[HSE06 on r²SCAN geometries] amorphous InGaZnO4, Ga atom (neighbours O at 1.88, 1.91 and 1.96 Å; H at 1.67 and 1.77 Å; nearest metal Zn at 3.04 Å; 1.67 Å from the defect) at an O vacancy holding two H (charge 0; as two H on metals; the missing O was bonded to 3 In and 1 Ga; nearest metals Ga at 1.7 Å, In at 2.1 Å, In at 2.3 Å, In at 2.6 Å and Zn at 3.4 Å) (remark: such values missed their lab check; a learned potential made the glass): ⁷¹Ga QCC (C_Q) = 20.1 MHz, quadrupolar asymmetry parameter ηQ = 0.41